Calculated properties

According to LAK on r²SCAN geometries, a Zn atom (bonded to 4 O; 3.31 Å from the defect) at an O vacancy (charge 0; the missing O was bonded to 2 In, 1 Ga and 1 Zn; nearest metals In at 2.1 Å, Zn at 2.2 Å, In at 2.3 Å, Ga at 2.4 Å and Zn at 3.3 Å) in am-InGaZnO₄ (remark: such values missed their lab check; a learned potential made the glass) has a ⁶⁷Zn quadrupole coupling constant (C_Q) of 21.9 MHz.